{"formula": "SiH2(NEt2)2 adsorbed on a free monolayer of MoS2", "case": "associative (non-dissociative) adsorption at 0.72 nm⁻²", "xc": "r²SCAN+rVV10", "net atoms-in-molecules (Bader) charge on the adsorbate [e]": 0.02, "shift in the local vacuum level above the surface upon adsorption [eV]": 0.11}
{"formula": "adsorbed CHF3 on bare W(110)", "case": "associative (non-dissociative) adsorption at 0.88 nm⁻²", "xc": "r²SCAN+rVV10", "net atoms-in-molecules (Bader) charge on the adsorbate [e]": -0.06, "adsorbate-induced work function change [eV]": -0.13}